Simulation summary

3C-CSi in #216, interstitial Mo (Moᵢ)
functional: DD-RSH-CAM
remark: a lower state may be missing; less sure for a partly filled d or f shell; this method missed its lab check
(3+/2+) triple donor level above the valence band: 0.64 eV
(3+/2+) triple donor level below the conduction band: 1.80 eV
(2+/+) double donor level above the valence band: 0.95 eV
(2+/+) double donor level below the conduction band: 1.50 eV
(+/0) donor level above the valence band: 1.71 eV
(+/0) donor level below the conduction band: 0.74 eV

monoclinic HfO₂, As at the O position (As_O), on O bonded to 4 Hf at 2.20 Å on average, magnetization 0 μB per cell at charge +3 and 1 μB per cell at charge +2, not the lowest-energy form at charge +2
functional: r2SCAN
remark: it has rearranged away from the named sites; one charge is never the lowest (negative U); this method missed its lab check
(3+/2+) triple donor level above the valence band: 2.93 eV
(3+/2+) triple donor level below the conduction band: 1.66 eV

Si, interstitial Re (Reᵢ), μ_tot(q = 0) = 1 μB, μ_tot(q = -1) = 2 μB
functional: HSE06
remark: the spin is unsure
(0/-) acceptor level above the valence band: 1.08 eV
(0/-) acceptor level below the conduction band: 0.06 eV
observed: Si (Fd-3m): defect level below the conduction band = 0.07 eV (for Re, acceptor, probably interstitial), defect level below the conduction band = 0.07 eV (for Re, acceptor, interstitial, DLTS)